{"formula": "Cu2SO3", "sg": "No. 14", "xc": "PBEsol", "median optical transition energy E_med [eV]": 5.353}
{"formula": "Pb2HfSnO6", "sg": "P4/mmm", "xc": "r2SCAN+rVV10", "median optical transition energy E_med [eV]": 6.667}
{"formula": "ZnCdVN3", "sg": "Cm", "case": "on the lattice of ZnCdTaN3", "xc": "PBEsol", "median optical transition energy E_med [eV]": 3.898}
{"formula": "Cu2CdSiSe4", "sg": "No. 121", "case": "in the Cu2CdGeSe4 lattice", "xc": "r2SCAN", "median optical transition energy E_med [eV]": 4.374}
{"formula": "Pb3Cl2Br4", "sg": "No. 164", "xc": "HSE06+BSE", "median optical transition energy E_med [eV]": 4.973}
{"formula": "Na2YAsO4", "sg": "No. 10", "xc": "PBEsol", "median optical transition energy E_med [eV]": 6.061}
{"formula": "CaTiPb2O6", "sg": "No. 216", "case": "in the CaZrPb2O6 lattice", "xc": "HSE06+BSE", "median optical transition energy E_med [eV]": 5.397}
{"formula": "SrTaNO2", "sg": "Pmc21", "case": "+2% uniaxial strain along [010]", "xc": "r2SCAN", "median optical transition energy E_med [eV]": 6.510, "E_strain [meV/atom]": 3.555, "uniaxial stress (tension positive) [GPa]": 4.314}
{"formula": "SrN6", "sg": "P21/m", "case": "+1.5% uniaxial strain along [100], other dimensions held", "xc": "PBEsol", "median optical transition energy E_med [eV]": 5.679, "E_strain [meV/atom]": 0.508, "uniaxial stress (tension positive) [GPa]": 1.131}
{"formula": "Sr2SH2", "sg": "No. 164", "case": "sheared by +6.75% between the [1-100] and [0001] axes", "xc": "SG4", "median optical transition energy E_med [eV]": 6.293, "E_strain [meV/atom]": 9.270, "shear stress τ [GPa]": 2.151}
{"formula": "Sr4TaVN2O6", "sg": "Amm2", "xc": "PBEsol", "median optical transition energy E_med [eV]": 5.144}
{"formula": "Sn3GeTe4", "sg": "No. 13", "xc": "r2SCAN", "median optical transition energy E_med [eV]": 1.544}
{"formula": "Mg2PbZnTe4", "sg": "Pm", "xc": "r2SCAN", "median optical transition energy E_med [eV]": 4.363}
{"formula": "Ta2WO8", "sg": "No. 1", "case": "in the V2WO8 lattice", "xc": "PBEsol", "median optical transition energy E_med [eV]": 6.260}
{"formula": "aluminum tetraoxycarbide", "sg": "No. 36", "xc": "LAK", "median optical transition energy E_med [eV]": 10.09}
{"formula": "Be6CdHgSe8", "sg": "No. 216", "xc": "r2SCAN-L", "median optical transition energy E_med [eV]": 6.091}
{"formula": "PbMg2Cl6", "sg": "No. 162", "case": "sheared by +3.38% between the [1-100] and [11-20] axes", "xc": "HSE06+BSE", "median optical transition energy E_med [eV]": 6.882}
{"formula": "TlNbF8", "sg": "No. 38", "xc": "SCAN+rVV10", "median optical transition energy E_med [eV]": 9.036}
{"formula": "Ge3Si3C2", "sg": "Pmm2", "case": "-3.6% uniaxial strain along [001]", "xc": "r2SCAN", "median optical transition energy E_med [eV]": 4.611, "E_strain [meV/atom]": 11.01, "uniaxial stress (tension positive) [GPa]": -5.932}
{"formula": "AgAlGeS4", "sg": "No. 82", "xc": "HSE06", "median optical transition energy E_med [eV]": 7.516}
{"formula": "Cu2ZnSiTe4", "sg": "No. 42", "xc": "PBEsol", "median optical transition energy E_med [eV]": 3.107}
{"formula": "cubic germanium telluride", "xc": "r2SCAN", "median optical transition energy E_med [eV]": 1.233}
{"formula": "MgAg2GeSe4", "sg": "No. 1", "xc": "r2SCAN+rVV10", "median optical transition energy E_med [eV]": 4.432}
{"formula": "Al2Ga2Sb3As", "sg": "No. 156", "xc": "SCAN", "median optical transition energy E_med [eV]": 3.589}